DFT results

* Ag5F3Br2 (space group C2/m), (100) surface, 5.1 Å film: HSEsol+SOC electron affinity 4.62 eV
* Sc2S2Te (space group Immm), (010) surface, 10.1 Å film: EV93 ionization energy 5.21 eV
* GeBiTe3 (space group P21/m): rVV10 density of states within about 0.4 eV of the Fermi level 0.601 states/eV per atom
* GaRhSb (space group F-43m, #216), Rh_Sb^0 center, 24-atom cell, from the pure elements: revTPSS (remark: doubtful: it includes the strain energy of another functional's geometry) formation energy 1.45 eV
* Ge2PbSr2 (space group Cmmm, #65), (100) face, 6.0 Å film: r²SCAN+rVV10 surface energy 0.91 J/m²
* cubic CaZrF6 (space group Fm-3m), (001) surface, 12.8 Å film: r²SCAN+D3(BJ) ionization energy 9.85 eV
* BeCs2O2 (space group C2/m, #12): DFT-HSE06 calculated band gap 3.75 eV
* Fe6PdNi5 (space group Cmmm), neutral O interstitial, 36-atom cell: DFT-PBEsol density of states within about 0.4 eV of the Fermi level 0.828 states/eV per atom, spin polarisation near the Fermi level -32.92 %, largest spin moment on one atom 2.665 μB
* LaY2Mn4Sn4 (space group Immm): DFT-HSE06 calculated band gap 0.00 eV
* PdPtSi4 (space group Fdd2, #43): DFT-HSE06 energy of mixing from PtSi2 and PdSi2 in the Pnnm structure 0.794 meV/atom
* Fe4Ni5Pt4 (space group I4/m, #87): PET-OMat-S (machine-learned potential) bulk modulus 191 GPa
* CrI6TlV (space group P312, #149), (11-20) face, 3.5 Å film: PBEsol+DMFT (remark: doubtful: a label or description may not fit the structure that was computed) calculated band gap 0.70 eV